Calculated properties

Task: estimate the r2SCAN ΔSCF on r2SCAN+rVV10 geometries result for a surface Al atom (bonded to 5 O; 1.4 Å below the adsorbate-free surface's top heavy atom) beside the adsorbed product of the step O-MoF5* + H2O → O-MoF4(OH)* + HF (earlier: MoF6 binds at O-H and loses F as HF) on α-Al₂O₃ (0001) (hydroxylated, bridging OH: 15.3 nm⁻²) (at a coverage of 0.73/nm²) (remark: its lab check passed, but had no case like this; the product may have lower forms).
Answer: core-level Al 2p3/2 binding-energy shift (relative to the substrate's own line) 0.53 eV, initial-state part of the Al 2p3/2 shift (relative to the substrate's own line) 0.36 eV and final-state (screening) part of the Al 2p3/2 shift (relative to the substrate's own line) 0.17 eV